[r²SCAN+rVV10] hydroxylated (-111) surface of monoclinic ZrO2 with 4.5 bridging OH groups per nm², surface Zr atom (bonded to 6 O, and to N of the adsorbate; 1.1 Å below the adsorbate-free surface's top heavy atom) beside the adsorbed product of the step O-H* + Ta(NtBu)(NEt2)3 → O-Ta(NtBu)(NEt2)2* + HNEt2, θ = 0.75 nm⁻² (remark: the product may have lower forms): shortest bond length Zr-O = 2.11 Å, longest bond length Zr-O = 2.28 Å, bond length Zr-N (to the adsorbate) = 2.25 Å